First-principles data

[PBEsol+U+V (U and V by linear response)] schafarzikite-type NiSb2O4, element: Ni: largest atomic magnetic moment from PBEsol+U+V = 1.71 μB
[PBEsol+U+V (U and V by linear response)] Magnéli phase V8O15, element: V: largest atomic magnetic moment from PBEsol+U+V = 1.47 μB
[PBEsol+U+V (U and V by linear response)] monoclinic NaSr2IrO6 [P21/c], element: Ir: largest atomic magnetic moment from PBEsol+U+V = 0.71 μB
[PBEsol+U+V (U and V by linear response)] NdFeO3 [Pnma], element: Fe (remark: 4f moments left out): largest atomic magnetic moment from PBEsol+U+V = 3.88 μB